Simulation summary

crystal	space group	case	functional	remark	result
rhombohedral Pd4AgAu3	R-3m, No. 166	-	DFT (LDA)	doubtful: it includes the strain energy of another functional's geometry	energy of mixing from PdAg and PdAu in the R-3m structure -11.02 meV/atom
tetragonal LuMgTi4Co6	I4/mmm, No. 139	-	PBEsol+SOC	-	calculated band gap 0.00 eV
orthorhombic PdRh2	Immm, No. 71	-	HSE12s	-	density of states within about 0.2 eV of the Fermi level 1.172 states/eV per atom; mean Fermi velocity 3.730 10⁵ m/s
orthorhombic Hf2AlSi2	Immm, No. 71	ε_biax = -0.8% in the (010) plane	HSE03	-	density of states within about 0.2 eV of the Fermi level 0.348 states/eV per atom; energy relative to the unstrained cell 1.773 meV/atom; mean in-plane stress, positive in tension -2.193 GPa
cubic Sr3NF3	Pm-3m, No. 221	-	DFT-r2SCAN	-	mean electron mass 0.43 m_e
hexagonal AgCuAl2O4	P-6m2, No. 187	ε_biax = +1% in the (0001) plane	DFT-r2SCAN	without LO-TO splitting	top optical phonon 823 cm-1
Pb3CdSTe3	R3m	-	PET-MAD-S 1.6 (machine-learned potential)	-	elastic constant C44 23.82 GPa; Poisson's ratio (Hill average) 0.321; longitudinal speed of sound in a polycrystal 2.995 km/s; transverse speed of sound in a polycrystal 1.539 km/s; elastic Debye temperature 163.1 K
WPt3	P4/mmm	-	DFT-r2SCAN	-	volume 15.3 Å³/atom
trigonal TiTaCSe2	P3m1, No. 156	-	HSE06+D3(BJ)	-	bulk modulus 94 GPa
tetragonal TaPd2Ni	P4/mmm, No. 123	-	r2SCAN-L	-	volume 14.6 Å³/atom
tetragonal lead titanate	-	applied [001]–[100] shear of +1.5%	DFT-PBEsol	-	energy relative to the unstrained cell 0.488 meV/atom; shear stress 0.822 GPa
monoclinic YAuS2	C2/m, No. 12	-	DFT-PBEsol	doubtful	mean distance from S to its nearest neighbour 2.266 Å
GaAl3As3Sb	Cm	-0.5% biaxial strain in the (100) plane	DFT-PBEsol	-	calculated band gap 0.81 eV
trigonal TaMoSe3Te	P3m1, No. 156	-	HSE06+D3(BJ)	-	density of states within about 0.2 eV of the Fermi level 0.373 states/eV per atom
trigonal Co3AlNi2	P3m1, No. 156	-	DFT (LDA)	-	net moment 0.85 μB/atom
rhombohedral Ga4Al3Sb4As3	R3m, No. 160	-	DFT-PBEsol	-	volume 26.1 Å³/atom
NiAs-type BeTe	P63/mmc	-	LDA (VWN)	-	density of states within about 0.2 eV of the Fermi level 0.162 states/eV per atom; mean Fermi velocity 5.329 10⁵ m/s
SnNb2GaSb2	P-4m2	-	DFT-PBEsol	-	density of states within about 0.2 eV of the Fermi level 0.386 states/eV per atom; shear modulus (Hill average) 86.99 GPa; Young's modulus (Hill average) 212.7 GPa; elastic constant C11 209.2 GPa; elastic constant C12 100.0 GPa; elastic constant C13 66.68 GPa
tetragonal LiCa2NSe	P4/mmm, No. 123	-	vdW-DF	-	calculated band gap 1.09 eV
tetragonal ordered Mg0.25Cd0.5Hg0.25S	I-42m, No. 121	ε_biax = +0.5% in the (001) plane	B3LYP+SOC	-	calculated band gap 2.41 eV
orthorhombic SbGaO3	Pcca, No. 54	-	MACE-MPA-0+D3(BJ) (machine-learned potential)	without LO-TO splitting	top optical phonon 707 cm-1
triclinic Ag2AlBTe3Se	P1, No. 1	-	PET-OMAD-S (machine-learned potential)	-	volume 25.3 Å³/atom
In7P3As3Sb	R3m	-	TM	-	calculated band gap 0.00 eV
SiPtO4	I41md	-	DFT-PBEsol	-	lowest optical phonon at the zone centre (negative if imaginary) 101.3 cm⁻¹
AlMoSiN	P63mc	-	DFT-PBEsol	-	density of states within about 0.2 eV of the Fermi level 0.478 states/eV per atom; shear modulus (Hill average) 82.42 GPa; Young's modulus (Hill average) 216.3 GPa; elastic constant C11 324.0 GPa; elastic constant C12 129.7 GPa; elastic constant C13 111.4 GPa
monoclinic TaGaSeCl4	C2, No. 5	-1% uniaxial deformation along [100]	rVV10	-	volume 26.7 Å³/atom
CaMgAgY	F-43m	-	WC	-	density of states within about 0.2 eV of the Fermi level 0.736 states/eV per atom; mean Fermi velocity 3.981 10⁵ m/s
tetragonal ordered Cs0.5Rb0.5CdBi	P4mm, No. 99	-	MACE-MPA-0 (machine-learned potential)	without LO-TO splitting	top optical phonon 100 cm-1
hexagonal TaRuGe	P-6m2, No. 187	-	DFT-PBEsol	-	phonon-limited resistivity at 300 K 25.2 μΩ cm
cubic CaCdCu4	F-43m, No. 216	-	DFT-PBEsol	-	Drude plasma energy (mean over directions) 5.482 eV; resistivity times mean free path, ρλ (mean over directions) 9.739 10⁻¹⁶ Ω m²; Poisson's ratio (Hill average) 0.323; longitudinal speed of sound in a polycrystal 4.485 km/s; transverse speed of sound in a polycrystal 2.293 km/s; elastic Debye temperature 309.9 K
tetragonal Cd2OTe	I-42d, No. 122	ε_biax = -1.5% in the (001) plane	DFT-r2SCAN	without LO-TO splitting	top optical phonon 419 cm-1
tetragonal MgNbNi2	P4/mmm, No. 123	-	DFT-PBEsol	-	shear modulus (Hill average) 59.26 GPa; Young's modulus (Hill average) 154.7 GPa; elastic constant C11 189.0 GPa; elastic constant C12 90.34 GPa; elastic constant C13 112.0 GPa; elastic constant C33 184.1 GPa